## CuRbS₄ (space group P2₁2₁2₁, #19)
r²SCAN results
field gradient Vzz (Rb): -2.64 ×10²¹ V/m²
field gradient's asymmetry (Rb): 0.63
quadrupole coupling size (Rb): 8.51 MHz
highest NQR line (Rb): 4.53 MHz
field gradient Vzz (Cu): -2.80 ×10²¹ V/m²
field gradient's asymmetry (Cu): 0.50